Computed values

Within r2SCAN+rVV10, triclinic HgIn2Te3Se in No. 1 is found to have a D_calc of 6.31 g/cm^3, an energy above the lowest-energy combination of other phases of 8 meV per atom and an E_coh per atom of 2.74 eV per atom.
Within r²SCAN, zinc-blende GaN in F-43m (temperature: 400) is found to have a max. principal κ_L (400 K, BTE, r2SCAN) of 162.37 W/(m K), a lattice contribution to the thermal conductivity at 400 K (directional average, single isotope per element, r2SCAN + BTE) of 212.84 W/(m K), a 4-phonon to total scattering rate ratio for heat-carrying modes (phonon BTE, r2SCAN, 400 K) of 10.0 %, a phonon mean free path at 50% cumulative lattice thermal conductivity at 400 K (BTE, r2SCAN) of 182.2 nm, a κ_ph,a (400 K, r2SCAN BTE) of 162.37 W/(m K) and a phonon thermal conductivity along b at 400 K from r²SCAN Boltzmann transport calculations of 162.37 W/(m K).
Within r²SCAN, rhombohedral BaSc2Si2O8 in No. 148 is found to have a bulk modulus of 64 GPa.
Within Boltzmann equation in r2SCAN+U, rhombohedral Mg3VO4 in No. 166 is found to have a relative contribution of phonon coherences to the lattice thermal conductivity at 300 K (BTE, r2SCAN+U) of 1.18 % and a mean phonon Γ/ω at 300 K (r2SCAN+U BTE) of 0.63 %.